Calculated properties

Formula & Symmetry & Case & Theory & Remark & Result \\
\hline
Ge2SiN4 & I-42d & - & revPBE & - & calculated largest gap near EF 2.711 eV; calculated gap between the highest occupied and lowest unoccupied levels 2.711 eV \\
MgAl5 & - & slab model of the (010) surface, about 7 Å thick ({110} on the underlying cubic axes), with Si for the outermost Al & PBEsol & - & mean nearest-neighbour (NN) spacing 2.590 Å; separation of the outermost nuclei along the surface normal 5.923 Å; minimum distance d_min from a substitution site to any atom in the rest of the slab 2.490 Å \\
Ge2BiSbTe5 (0 1 0) & No. 8 & 9.1 Å film & r²SCAN & - & calculated minimum vertical band gap 0.207 eV \\
MnS2 & No. 227 & - & LDA & doubtful: the average over energy may be far from the value at the Fermi level itself, and can even change the other way & electron spin polarization in an energy window around EF -9.46 % \\
Mg3Sc & - & slab model of the (111) surface, about 8 Å thick, with Pd for the outermost Mg & PBEsol & - & DOS within ~0.2 eV of EF 0.823 states/eV per atom \\
ordered Ba0.5Sr0.5Hf0.5Zr0.5O3 (1 0 0) & No. 82 & 11.7 Å film & revTPSS & doubtful: it includes the strain energy of another functional's geometry & surface energy 1.22 J/m^2 \\
Pd2GaSb (1 0 0) & No. 31 & 5.6 Å film & PBEsol & - & E_vac − EF 4.62 eV \\
ordered SrZr0.5Ti0.5O3 & No. 123 & - & PBE0 & - & calculated band gap 4.53 eV \\